Calculated properties

r²SCAN-D4/SMD//B3LYP-D4 run on Si-O bond-breaking step in wet etching of Hf silicate by aqueous OH⁻ (cluster model SiF3-OHf(OH)3), 3 additional explicit water molecules, 1 M etchant, associative mechanism (remark: this method missed its lab check; includes the metal's uptake of water; the metal may hold too few waters; forms with a further bridge, which can be much lower, were left out) finished: Gibbs energy of the reactant complex relative to the separated reactants (25 °C) = -86.4 kJ/mol, Gibbs energy of the first transition state relative to the separated reactants (Si-O forms and H transfer, 25 °C) = -66.6 kJ/mol, Gibbs energy of the first intermediate relative to the separated reactants (adduct, 25 °C) = -99.3 kJ/mol, Gibbs energy of the second transition state relative to the separated reactants (2 H transfers, 25 °C) = -68.0 kJ/mol, Gibbs energy of the second intermediate relative to the separated reactants (adduct, 25 °C) = -84.3 kJ/mol, Gibbs energy of the third transition state relative to the separated reactants (Si-O forms and H transfer, 25 °C) = -60.8 kJ/mol
DLPNO-CCSD(T)/CBS//B3LYP-D4 plus ωB97M-V/SMD solvation run on Si-Si bond-breaking attack of HF2⁻(aq) on the SiH2(SiH3)-SiH3 cluster model of silicon, cluster-continuum, 1 added explicit waters, etchant at 1 M, addition–elimination via an adduct (remark: this method missed its lab check; with so few waters the separated reactants lie too high, so the etchant seems too reactive) finished: Gibbs energy of the reactant complex relative to the separated reactants (25 °C) = 35.8 kJ/mol, Gibbs energy of the first transition state relative to the separated reactants (Si-F forms, 25 °C) = 75.3 kJ/mol, Gibbs energy of the intermediate relative to the separated reactants (adduct, 25 °C) = 70.5 kJ/mol, Gibbs energy of the second transition state relative to the separated reactants (Si-Si breaks and 2 H transfers, 25 °C) = 122.7 kJ/mol, Gibbs energy of the product complex relative to the separated reactants (25 °C) = -59.3 kJ/mol
ωB97M-V/C-PCM//B3LYP-D4 run on aqueous Si-Br scission on post-halogen-etch Si (Si(SiH3)3-Br cluster) with F⁻ as the attacking species, cluster-continuum, 1 added explicit waters, etchant at 1 M, addition–elimination via an adduct (remark: this method missed its lab check; with so few waters the separated reactants lie too high, so the etchant seems too reactive) finished: Gibbs energy of the reactant complex relative to the separated reactants (25 °C) = 21.5 kJ/mol, Gibbs energy of the intermediate relative to the separated reactants (adduct, 25 °C) = -90.0 kJ/mol, Gibbs energy of the product complex relative to the separated reactants (25 °C) = -94.5 kJ/mol
r²SCAN-D4/SMD//B3LYP-D4 run on the aqueous cleavage of the Si-N bond of Si(OSi(OH)3)(OH)2-NHSiH3 (a cluster model of nitride with silica on it) by H2PO4⁻, 3 further explicit waters, etchant at 1 mol/L, associative path (remark: this method missed its lab check) finished: Gibbs energy of the reactant complex relative to the separated reactants (25 °C) = -20.3 kJ/mol, Gibbs energy of the first transition state relative to the separated reactants (Si-O forms, 25 °C) = 23.1 kJ/mol, Gibbs energy of the intermediate relative to the separated reactants (adduct, 25 °C) = -18.0 kJ/mol, Gibbs energy of the second transition state relative to the separated reactants (Si-N breaks, 25 °C) = -8.6 kJ/mol, Gibbs energy of the product complex relative to the separated reactants (25 °C) = -56.2 kJ/mol
ωB97M-V/SMD//B3LYP-D4 run on breaking of the Si–O bond by aqueous H3PO4 in a Si(OH)3-OSi(NH2)3 cluster representing silicon oxynitride, 3 additional explicit water molecules, 1 M etchant, associative mechanism (remark: this method missed its lab check) finished: Gibbs energy of the reactant complex relative to the separated reactants (25 °C) = -23.0 kJ/mol, Gibbs energy of the first transition state relative to the separated reactants (Si-O forms, 25 °C) = 21.0 kJ/mol, Gibbs energy of the intermediate relative to the separated reactants (adduct, 25 °C) = 9.5 kJ/mol, Gibbs energy of the second transition state relative to the separated reactants (Si-O breaks and 2 H transfers, 25 °C) = 43.0 kJ/mol, Gibbs energy of the product complex relative to the separated reactants (25 °C) = -10.7 kJ/mol
LC-ωPBE-D3(BJ)/SMD//B3LYP-D4 run on H3PO4-promoted hydrolytic Ge-H bond rupture in the Ge(GeH3)3-H germanium cluster in water, 3 more waters included explicitly, 1 mol dm⁻³ etchant, proceeds directly with no adduct (remark: this method missed its lab check) finished: Gibbs energy of the reactant complex relative to the separated reactants (25 °C) = 23.1 kJ/mol, Gibbs energy of the transition state relative to the separated reactants (Ge-O forms, Ge-H breaks and 3 H transfers, 25 °C) = 157.2 kJ/mol, Gibbs energy of the product complex relative to the separated reactants (25 °C) = 31.5 kJ/mol
ωB97M-V/SMD//B3LYP-D4 run on the aqueous cleavage of the Ge-Si bond of GeH2(SiH3)-SiH3 (a cluster model of SiGe) by HF2⁻, 2 further explicit waters, etchant at 1 mol/L, direct path with no adduct (remark: this method missed its lab check) finished: Gibbs energy of the reactant complex relative to the separated reactants (25 °C) = 26.7 kJ/mol, Gibbs energy of the transition state relative to the separated reactants (Ge-F forms, Ge-Si breaks and H transfer, 25 °C) = 155.5 kJ/mol, Gibbs energy of the product complex relative to the separated reactants (25 °C) = 11.8 kJ/mol
PBE0-D3(BJ)/SMD//B3LYP-D4 run on reaction of GeH3-H with aqueous H3O⁺ that breaks the Ge-H bond by acid hydrolysis, 3 more waters included explicitly, 1 mol dm⁻³ etchant, proceeds directly with no adduct (remark: this method missed its lab check) finished: Gibbs energy of the reactant complex relative to the separated reactants (25 °C) = 29.3 kJ/mol, Gibbs energy of the transition state relative to the separated reactants (Ge-O forms, Ge-H breaks and 2 H transfers, 25 °C) = 139.3 kJ/mol, Gibbs energy of the product complex relative to the separated reactants (25 °C) = 29.8 kJ/mol